Calculated properties

According to r²SCAN, the (101) facet of orthorhombic Tl₂TiO₃ (Pnma) has a surface energy of 0.2 J/m².

At the r²SCAN level, the (01-12) facet of rhombohedral Hf₈C₅ (R-3m) shows a surface energy of 2.0 J/m².

At the r²SCAN level, the (11-1) facet of monoclinic Ag₂HgSiSe₃S (Cm) (remark: perhaps lowered by a distortion) shows a surface energy of 0.3 J/m².

At the r2SCAN+rVV10 level, the (11-1) surface of Mg2Sn2AsP3 (C2) shows a surface energy of 0.9 J/m².